Computed values

| formula | method | remark | result |
|---|---|---|---|
| Al0.625In0.375As/GaSb0.1875As0.8125 heterojunction, coherently strained to (001)-oriented GaAs | HSE06 + SOC | - | E_c(GaSb0.1875As0.8125) - E_c(Al0.625In0.375As) -0.201 eV; E_v(Al0.625In0.375As) - E_v(GaSb0.1875As0.8125) -0.525 eV; theoretical bandgap of Al0.625In0.375As 1.72 eV; theoretical bandgap of GaSb0.1875As0.8125 0.989 eV |
| Al0.375Ga0.625As0.0625Sb0.9375/InAs heterojunction, coherently strained to (001)-oriented GaSb | HSE06 + SOC | - | E_c(InAs) - E_c(Al0.375Ga0.625As0.0625Sb0.9375) -1.16 eV; E_v(Al0.375Ga0.625As0.0625Sb0.9375) - E_v(InAs) 0.410 eV; theoretical bandgap of Al0.375Ga0.625As0.0625Sb0.9375 1.01 eV; theoretical bandgap of InAs 0.263 eV |
| SrHfO3/KNbO3 heterojunction, coherently strained to (001)-oriented SrHfO3 | a dielectric-dependent hybrid + SOC | this method failed a lab check: barrier for electrons | E_c(KNbO3) - E_c(SrHfO3) -2.99 eV |
| PbSn0.75Hf0.25O3/BaGe0.5Sn0.5O3 heterojunction, coherently strained to (001)-oriented BaSnO3 | a dielectric-dependent hybrid + SOC | this method failed a lab check: barrier for electrons | E_c(BaGe0.5Sn0.5O3) - E_c(PbSn0.75Hf0.25O3) -2.48 eV |
| LaSc0.25Al0.75O3/AgSbO3 heterojunction, coherently strained to (001)-oriented LaSc0.25Al0.75O3 | a dielectric-dependent hybrid + SOC | this method failed a lab check: barrier for electrons | E_c(AgSbO3) - E_c(LaSc0.25Al0.75O3) -4.13 eV |
| Zn0.0625Mg0.9375S/MgS on ZnSe(001) | HSE06 + SOC | - | E_c(MgS) - E_c(Zn0.0625Mg0.9375S) 0.0619 eV; E_v(Zn0.0625Mg0.9375S) - E_v(MgS) 0.0918 eV; theoretical bandgap of Zn0.0625Mg0.9375S 4.39 eV; theoretical bandgap of MgS 4.54 eV |
| In0.875Ga0.125As0.625P0.375/In0.625Al0.375As0.8125P0.1875 heterojunction, coherently strained to (001)-oriented InP | HSE06 + SOC | - | E_c(In0.625Al0.375As0.8125P0.1875) - E_c(In0.875Ga0.125As0.625P0.375) 0.414 eV; E_v(In0.875Ga0.125As0.625P0.375) - E_v(In0.625Al0.375As0.8125P0.1875) 0.184 eV; theoretical bandgap of In0.875Ga0.125As0.625P0.375 0.729 eV; theoretical bandgap of In0.625Al0.375As0.8125P0.1875 1.33 eV |
| KTaO3/YInO3 on YInO3(001) | a dielectric-dependent hybrid + SOC | this method failed a lab check: barrier for electrons | E_c(YInO3) - E_c(KTaO3) 1.21 eV |
| Mg0.3125Cd0.6875S/Hg0.5Zn0.0625Cd0.4375S heterojunction, coherently strained to (001)-oriented Hg0.0625Mg0.9375S | HSE06 + SOC | - | E_c(Hg0.5Zn0.0625Cd0.4375S) - E_c(Mg0.3125Cd0.6875S) -0.962 eV; E_v(Mg0.3125Cd0.6875S) - E_v(Hg0.5Zn0.0625Cd0.4375S) -0.586 eV; theoretical bandgap of Mg0.3125Cd0.6875S 2.69 eV; theoretical bandgap of Hg0.5Zn0.0625Cd0.4375S 1.14 eV |
| Ga0.4375Al0.5625As/In0.125Al0.75Ga0.125As heterojunction, coherently strained to (001)-oriented GaAs | HSE06 + SOC | - | E_c(In0.125Al0.75Ga0.125As) - E_c(Ga0.4375Al0.5625As) -0.132 eV; E_v(Ga0.4375Al0.5625As) - E_v(In0.125Al0.75Ga0.125As) 0.0432 eV; theoretical bandgap of Ga0.4375Al0.5625As 1.96 eV; theoretical bandgap of In0.125Al0.75Ga0.125As 1.87 eV |
| Si0.40625Ge0.59375/Ge on Ge(001) | HSE06 + SOC | - | E_c(Ge) - E_c(Si0.40625Ge0.59375) 0.243 eV; E_v(Si0.40625Ge0.59375) - E_v(Ge) -0.238 eV; theoretical bandgap of Si0.40625Ge0.59375 0.710 eV; theoretical bandgap of Ge 0.716 eV |
| AlP/AlSb0.1875P0.8125 heterojunction, coherently strained to (001)-oriented GaAs | HSE06 + SOC | - | E_c(AlSb0.1875P0.8125) - E_c(AlP) 0.121 eV; E_v(AlP) - E_v(AlSb0.1875P0.8125) -0.485 eV; theoretical bandgap of AlP 1.89 eV; theoretical bandgap of AlSb0.1875P0.8125 1.52 eV |
| In0.75Ga0.25As0.5P0.5/In0.625Ga0.375As0.5P0.5 heterojunction, coherently strained to (001)-oriented InP | HSE06 + SOC | - | E_c(In0.625Ga0.375As0.5P0.5) - E_c(In0.75Ga0.25As0.5P0.5) 0.0622 eV; E_v(In0.75Ga0.25As0.5P0.5) - E_v(In0.625Ga0.375As0.5P0.5) -0.0429 eV; theoretical bandgap of In0.75Ga0.25As0.5P0.5 0.960 eV; theoretical bandgap of In0.625Ga0.375As0.5P0.5 0.980 eV |
| In0.5Ga0.5As0.25P0.75/Ga0.625In0.375P heterojunction, coherently strained to (001)-oriented GaAs | HSE06 + SOC | - | E_c(Ga0.625In0.375P) - E_c(In0.5Ga0.5As0.25P0.75) 0.177 eV; E_v(In0.5Ga0.5As0.25P0.75) - E_v(Ga0.625In0.375P) 0.142 eV; theoretical bandgap of In0.5Ga0.5As0.25P0.75 1.63 eV; theoretical bandgap of Ga0.625In0.375P 1.95 eV |
| In0.6875Al0.3125As0.8125P0.1875/In0.625Al0.25Ga0.125As0.5P0.5 heterojunction, coherently strained to (001)-oriented InP | HSE06 + SOC | - | E_c(In0.625Al0.25Ga0.125As0.5P0.5) - E_c(In0.6875Al0.3125As0.8125P0.1875) 0.0870 eV; E_v(In0.6875Al0.3125As0.8125P0.1875) - E_v(In0.625Al0.25Ga0.125As0.5P0.5) 0.115 eV; theoretical bandgap of In0.6875Al0.3125As0.8125P0.1875 1.17 eV; theoretical bandgap of In0.625Al0.25Ga0.125As0.5P0.5 1.37 eV |
| Ge0.84375Si0.15625/Si0.8125Ge0.0625Sn0.125 heterojunction, coherently strained to (110)-oriented Si0.8125Ge0.0625Sn0.125 | HSE06 + SOC | - | E_c(Si0.8125Ge0.0625Sn0.125) - E_c(Ge0.84375Si0.15625) -0.370 eV; E_v(Ge0.84375Si0.15625) - E_v(Si0.8125Ge0.0625Sn0.125) 0.327 eV; theoretical bandgap of Ge0.84375Si0.15625 0.864 eV; theoretical bandgap of Si0.8125Ge0.0625Sn0.125 0.820 eV |
| Cd0.625Zn0.375Se/Zn0.5625Cd0.125Mg0.3125Se0.375Te0.625 heterojunction, coherently strained to (001)-oriented GaSb | HSE06 + SOC | - | E_c(Zn0.5625Cd0.125Mg0.3125Se0.375Te0.625) - E_c(Cd0.625Zn0.375Se) 0.779 eV; E_v(Cd0.625Zn0.375Se) - E_v(Zn0.5625Cd0.125Mg0.3125Se0.375Te0.625) -0.271 eV; theoretical bandgap of Cd0.625Zn0.375Se 1.49 eV; theoretical bandgap of Zn0.5625Cd0.125Mg0.3125Se0.375Te0.625 1.99 eV |
| Ge0.1875Si0.8125/Si heterojunction, coherently strained to (001)-oriented Si0.75Ge0.25 | HSE06 + SOC | - | E_c(Si) - E_c(Ge0.1875Si0.8125) -0.144 eV; E_v(Ge0.1875Si0.8125) - E_v(Si) 0.0982 eV; theoretical bandgap of Ge0.1875Si0.8125 1.01 eV; theoretical bandgap of Si 0.961 eV |
| In0.9375Ga0.0625As/GaAs0.0625Sb0.9375 on Al0.1875Ga0.8125Sb(001) | HSE06 + SOC | - | E_c(GaAs0.0625Sb0.9375) - E_c(In0.9375Ga0.0625As) 0.774 eV; E_v(In0.9375Ga0.0625As) - E_v(GaAs0.0625Sb0.9375) -0.521 eV; theoretical bandgap of In0.9375Ga0.0625As 0.223 eV; theoretical bandgap of GaAs0.0625Sb0.9375 0.476 eV |
| InP0.6875As0.3125/In0.5Al0.5As0.3125P0.6875 heterojunction, coherently strained to (001)-oriented InP | HSE06 + SOC | - | E_c(In0.5Al0.5As0.3125P0.6875) - E_c(InP0.6875As0.3125) 0.587 eV; E_v(InP0.6875As0.3125) - E_v(In0.5Al0.5As0.3125P0.6875) 0.204 eV; theoretical bandgap of InP0.6875As0.3125 1.02 eV; theoretical bandgap of In0.5Al0.5As0.3125P0.6875 1.81 eV |
| GaSb/Al0.25Ga0.75Sb on GaSb(001) | HSE06 + SOC | - | E_c(Al0.25Ga0.75Sb) - E_c(GaSb) 0.178 eV; E_v(GaSb) - E_v(Al0.25Ga0.75Sb) 0.112 eV; theoretical bandgap of GaSb 0.589 eV; theoretical bandgap of Al0.25Ga0.75Sb 0.880 eV |
| ZnTe/ZnS0.3125Te0.6875 on InP(001) | HSE06 + SOC | - | E_c(ZnS0.3125Te0.6875) - E_c(ZnTe) -0.573 eV; E_v(ZnTe) - E_v(ZnS0.3125Te0.6875) 0.304 eV; theoretical bandgap of ZnTe 2.02 eV; theoretical bandgap of ZnS0.3125Te0.6875 1.75 eV |
| SrZrO3/K0.5Na0.5Ta0.5Nb0.5O3 on KNbO3(001) | a dielectric-dependent hybrid + SOC | this method failed a lab check: barrier for electrons | E_c(K0.5Na0.5Ta0.5Nb0.5O3) - E_c(SrZrO3) -2.13 eV |
| In0.25Ga0.75As0.1875Sb0.8125/In0.4375Ga0.5625Sb on GaSb(001) | HSE06 + SOC | - | E_c(In0.4375Ga0.5625Sb) - E_c(In0.25Ga0.75As0.1875Sb0.8125) 0.173 eV; E_v(In0.25Ga0.75As0.1875Sb0.8125) - E_v(In0.4375Ga0.5625Sb) -0.182 eV; theoretical bandgap of In0.25Ga0.75As0.1875Sb0.8125 0.335 eV; theoretical bandgap of In0.4375Ga0.5625Sb 0.326 eV |